First-principles data

r2SCAN meta-GGA gives Rh on Ni's site in MnP-type NiSi (Pnma) (remark: not checked against measurements) a relaxation volume of 5.0 Å³, a slope of the formation energy with tensile biaxial strain in the (001) plane of -32 meV/% and a slope of the formation energy with tensile strain under uniaxial stress along [100] of -27 meV/%.

r2SCAN meta-GGA gives nitrogen displaced off-center from the rhodium lattice site in rhodium silicide (Pnma, no. 62) (remark: may depend on the cell's size) a relaxation volume (192-site supercell) of -0.9 Å³, a distance from the defect atom to the nearest Si atom of 1.75 Å, a displacement of the N defect atom from the center of its site of 1.21 Å and a Bader charge of the N defect atom of -2.20 e.

DD-r2SCAN gives a scandium-for-lanthanum substitution in hexagonal lanthanum oxide (P-3m1, no. 164) (in its lowest form at each charge) (remark: not checked against measurements) a relaxation volume (charge -1, Fermi level at the valence band top) of -3.7 Å³ and a relaxation volume (charge -1, Fermi level at the conduction band bottom) of -4.2 Å³.

r2SCAN meta-GGA predicts that a copper-for-aluminum substitution in IrAl intermetallic (Pm-3m, no. 221) has a relaxation volume (216-site supercell) of -2.0 Å³, a distance from the defect atom to the nearest Ir atom of 2.63 Å and a Bader charge of the Cu defect atom of 0.28 e.

r2SCAN meta-GGA predicts that oxygen in an interstitial position in Al<sub>3</sub>Hf intermetallic (I4/mmm, no. 139) (D022 structure) (remark: another form has nearly the same energy) has a relaxation volume (256-site supercell) of 10.4 Å³, a distance from the defect atom to the nearest Al atom of 1.79 Å and a Bader charge of the O defect atom of -1.75 e.

r2SCAN meta-GGA gives sodium in an interstitial position in B1 magnesium oxide (in the lowest form on its migration path) (remark: a rival form or path lies close; not checked against measurements) a relaxation volume (charge +1, Fermi level at the valence band top) of 20.3 Å³ and a relaxation volume (charge +1, Fermi level at the conduction band bottom) of 30.1 Å³.

r2SCAN meta-GGA predicts that Cr on Si's site in diamond cubic Si (Fd-3m) (in its lowest form at each charge) has a relaxation volume (charge 0) of 3.4 Å³, a slope of the formation energy with tensile biaxial strain in the (001) plane (charge 0) of -26 meV/% and a slope of the formation energy with tensile strain under uniaxial stress along [110] (charge 0) of -12 meV/%.

HSE06 hybrid DFT predicts that a pair made of an oxygen-for-nitrogen substitution and an yttrium-for-aluminum substitution in 2H-aluminum nitride (in its lowest form at each charge) (remark: not checked against measurements) has a relaxation volume (charge +1, Fermi level at the valence band top) of 10.8 Å³, a relaxation volume (charge +1, Fermi level at the conduction band bottom) of 17.8 Å³, a slope of the formation energy with tensile biaxial strain in the (001) plane (charge +1, Fermi level at the valence band top) of -177 meV/%, a slope of the formation energy with tensile strain under uniaxial stress along [100] (charge +1, Fermi level at the valence band top, minimum over orientations) of -77 meV/% and a slope of the formation energy with tensile strain under uniaxial stress along [100] (charge +1, Fermi level at the valence band top, maximum over orientations) of -34 meV/%.

r2SCAN meta-GGA predicts that the V_C–H complex in tungsten carbide (P-6m2, no. 187) (H next to 6 W and 8 C) (remark: rough, from a coarse k-mesh) has a relaxation volume of 0.1 Å³.

r2SCAN meta-GGA gives a pair made of an oxygen-for-arsenic substitution and hydrogen in an interstitial position in zinc-blende gallium arsenide (F-43m, no. 216) (in its lowest form at each charge) a relaxation volume (charge 0) of -12.5 Å³, a slope of the formation energy with tensile biaxial strain in the (001) plane (charge 0) of 65 meV/%, a slope of the formation energy with tensile strain under uniaxial stress along [110] (charge 0, minimum over orientations) of -30 meV/% and a slope of the formation energy with tensile strain under uniaxial stress along [110] (charge 0, maximum over orientations) of 94 meV/%.

HSE06 hybrid DFT gives K on Zn's site in wurtzite ZnO (P63mc) (in its lowest form at each charge) (remark: not checked against measurements) a relaxation volume (charge 0) of 14.6 Å³, a slope of the formation energy with tensile biaxial strain in the (001) plane (charge 0) of -152 meV/%, a slope of the formation energy with tensile strain under uniaxial stress along [100] (charge 0, minimum over orientations) of -47 meV/% and a slope of the formation energy with tensile strain under uniaxial stress along [100] (charge 0, maximum over orientations) of -36 meV/%.

DD-r2SCAN predicts that a nickel-for-indium substitution in bixbyite indium oxide (in its lowest form at each charge) (remark: not checked against measurements) has a relaxation volume (charge -1, Fermi level at the valence band top) of -4.6 Å³ and a relaxation volume (charge -1, Fermi level at the conduction band bottom) of -10.3 Å³.

RPBE predicts that gallium on a lattice site in fcc gold (remark: the same calculation in PBEsol missed its lab check) has a relaxation volume of -1.2 Å³, a slope of the formation energy with tensile biaxial strain in the (111) plane of 5 meV/% and a slope of the formation energy with tensile strain under uniaxial stress along [100] of 1 meV/%.

r2SCAN meta-GGA predicts that a pair made of platinum on a lattice site and a single vacancy in fcc rhodium (in the lowest form on its migration path) (remark: a rival form or path lies close; the same calculation in PBEsol missed its lab check) has a relaxation volume of -3.5 Å³.

HSE06 hybrid DFT gives a pair made of a fluorine-for-oxygen substitution and an aluminum monovacancy in theta-alumina (C2/m, no. 12) (in its lowest form at each charge) (remark: not checked against measurements) a relaxation volume (charge -2, Fermi level at the valence band top) of -2.1 Å³, a relaxation volume (charge -2, Fermi level at the conduction band bottom) of -16.7 Å³, a slope of the formation energy with tensile biaxial strain in the (001) plane (charge -2, Fermi level at the valence band top) of 217 meV/% and a slope of the formation energy with tensile strain under uniaxial stress along [100] (charge -2, Fermi level at the valence band top) of -48 meV/%.

HSE06 hybrid DFT gives B on Si's site next to interstitial H in alpha-quartz SiO2 (P3221) (in its lowest form at each charge) (remark: not checked against measurements) a relaxation volume (charge +1, Fermi level at the valence band top) of -14.7 Å³ and a relaxation volume (charge +1, Fermi level at the conduction band bottom) of 2.1 Å³.

DFT (PBEsol) gives arsenic in an interstitial position in zirconium silicate (I4<sub>1</sub>/amd, no. 141) (in the lowest form on its migration path) (remark: a rival form or path lies close; not checked against measurements) a relaxation volume (charge -1, Fermi level at the valence band top) of 14.4 Å³ and a relaxation volume (charge -1, Fermi level at the conduction band bottom) of 10.2 Å³.

DD-r2SCAN gives P on Si's site next to interstitial H in β-Si3N4 (P63/m) (in its lowest form at each charge) (remark: not checked against measurements) a relaxation volume (charge -2, Fermi level at the valence band top) of 6.7 Å³, a relaxation volume (charge -2, Fermi level at the conduction band bottom) of 2.2 Å³, a slope of the formation energy with tensile biaxial strain in the (001) plane (charge -2, Fermi level at the valence band top) of -139 meV/%, a slope of the formation energy with tensile strain under uniaxial stress along [100] (charge -2, Fermi level at the valence band top, minimum over orientations) of -80 meV/% and a slope of the formation energy with tensile strain under uniaxial stress along [100] (charge -2, Fermi level at the valence band top, maximum over orientations) of 23 meV/%.

DD-r2SCAN predicts that a pair made of a nitrogen-for-oxygen substitution and a titanium-for-gallium substitution in monoclinic gallium oxide (in its lowest form at each charge) (remark: not checked against measurements) has a relaxation volume (charge 0) of 2.7 Å³, a slope of the formation energy with tensile biaxial strain in the (001) plane (charge 0) of -58 meV/% and a slope of the formation energy with tensile strain under uniaxial stress along [100] (charge 0) of -19 meV/%.

HSE06 hybrid DFT gives an arsenic-for-nitrogen substitution in hexagonal gallium nitride (in its lowest form at each charge) (remark: not checked against measurements) a relaxation volume (charge +1, Fermi level at the valence band top) of 17.3 Å³, a relaxation volume (charge +1, Fermi level at the conduction band bottom) of 23.4 Å³, a slope of the formation energy with tensile biaxial strain in the (001) plane (charge +1, Fermi level at the valence band top) of -301 meV/%, a slope of the formation energy with tensile strain under uniaxial stress along [100] (charge +1, Fermi level at the valence band top, minimum over orientations) of -126 meV/% and a slope of the formation energy with tensile strain under uniaxial stress along [100] (charge +1, Fermi level at the valence band top, maximum over orientations) of -55 meV/%.

r2SCAN meta-GGA gives Cu on Si's site in WSi2 (I4/mmm) a relaxation volume (225-site supercell) of 0.8 Å³, a distance from the defect atom to the nearest Si atom of 2.50 Å and a Bader charge of the Cu defect atom of -0.17 e.

HSE06 hybrid DFT predicts that a pair made of a silicon-for-gallium substitution and a gallium monovacancy in IGZO (P2/m, no. 10) (with its cations ordered, in its lowest form at each charge) (remark: not checked against measurements) has a relaxation volume (charge -2, Fermi level at the valence band top) of 2.0 Å³, a relaxation volume (charge -2, Fermi level at the conduction band bottom) of -5.4 Å³, a slope of the formation energy with tensile biaxial strain in the (001) plane (charge -2, Fermi level at the valence band top) of -117 meV/% and a slope of the formation energy with tensile strain under uniaxial stress along [100] (charge -2, Fermi level at the valence band top) of 12 meV/%.

r2SCAN meta-GGA predicts that Si on Hf's site next to interstitial O in monoclinic HfO2 (P21/c) (in its lowest form at each charge) (remark: not checked against measurements) has a relaxation volume (charge -2, Fermi level at the valence band top) of -0.9 Å³, a relaxation volume (charge -2, Fermi level at the conduction band bottom) of -2.6 Å³, a slope of the formation energy with tensile biaxial strain in the (001) plane (charge -2, Fermi level at the valence band top) of 38 meV/% and a slope of the formation energy with tensile strain under uniaxial stress along [100] (charge -2, Fermi level at the valence band top) of -35 meV/%.

DFT (PBEsol) predicts that Au on Co's site in Co (Fm-3m) (remark: the same calculation in RPBE missed its lab check) has a relaxation volume of 7.0 Å³, a slope of the formation energy with tensile biaxial strain in the (111) plane of -151 meV/% and a slope of the formation energy with tensile strain under uniaxial stress along [100] of -28 meV/%.